First-principles data

Ni4Ga4SiGe (C2/m) was studied in SevenNet-0 (machine-learned potential), where its bulk modulus equals 134 GPa. Within DFT-HSE06, ZrTaGa4Al6 (I-42m, No. 121) is found to have a calculated band gap of 0.00 eV.